DFT results

Task: estimate the ωB97M-V//ωB97X-D3(BJ) result for the gas-phase dissociation ZrCl3(NHMe)⁻ → ZrCl3⁻ + NHMe (remark: not checked against measurements; a ground state's spin is unsure).
Answer: dissociation energy at 0 K 3.65 eV

Q: What does r2SCAN+rVV10 give for a full inhibitor layer of benzenethiol (bound by PhSH → C6H5S* + ½ H2) on bare TiN(100) surface (grafting density 2.8 molecules/nm², 1.78 nm² simulation cell)?
A: The diameter of the widest opening once the most weakly held molecule is removed is 2.6 Å, the fraction of the surface covered by the molecules' van der Waals spheres is 0.94, the diameter of the widest opening is 1.2 Å and the mean height of the molecules' top atoms above the surface is 4.6 Å.

Q: What does r2SCAN give for the perfect 60° dislocation in boron nitride (BN) (space group F-43m, #216) (1/2⟨110⟩(111) slip system, line along ⟨110⟩, most stable core structure found, dipole array with a core–core distance of 12 Å) (remark: not checked against measurements)?
A: The shortest B-N bond (at the N core) is 1.44 Å, the longest B-N bond (at the N core) is 1.79 Å and the N-N bond length (at the N core) is 1.47 Å.

Task: estimate the transition-state theory on ωB97M-V//PBE0-D3(BJ) with Lindemann falloff result for the gas-phase reaction Ru(Me-amd)2(CO)2 → RuH(Me-amd)(CO)2 + CH3NC(CH3)NCH2 (Me-amd: N,N'-dimethylacetamidinate) (remark: this method missed its lab check on main-group rates; the saddle lies below the separated products; a bond opens before this saddle, over an unknown barrier).
Answer: log10 of an upper bound on the rate constant in s⁻¹ (300 °C, in 100 Pa of N2) 0.9

Task: estimate the r2SCAN on r2SCAN+rVV10 geometries result for a C atom (bonded to 3 H and C) of intact adsorbed (1,3-cyclohexadiene)(methylcyclopentadienyl)iridium on adsorbate-free Ir (111) facet (adsorbed at an areal density of 0.98/nm²) (remark: partly dissociated, with a bond stretched by over 18%).
Answer: Bader charge of C (ground state) 0.05 e, Bader charge of C (with the core hole, counting its charge) -1.13 e and adsorbate's gain of Bader electrons with the core hole (which overstates the charge transfer) 0.66

Q: What does a collision-limit estimate on CCSD(T)//PBE0-D3(BJ) with Lindemann falloff give for the gas-phase reaction N2H4 → NH2NH + H (remark: not checked against measurements)?
A: The log10 of an upper bound on the rate constant in s⁻¹ (300 °C, in 100 Pa of N2) is -17.1.

Q: What does r2SCAN-D4//ωB97X-D3(BJ) give for dissociative electron attachment to gas-phase RhOF2 yielding F⁻ and RhOF (remark: not checked against measurements)?
A: The thermochemical threshold energy at 0 K is 0.59 eV.

Q: What does PBE0-D3(BJ)//ωB97X-D3(BJ) give for gaseous ReO2Me (name: methyldioxorhenium)?
A: The electronic energy of the triplet relative to the singlet is 0.07 eV.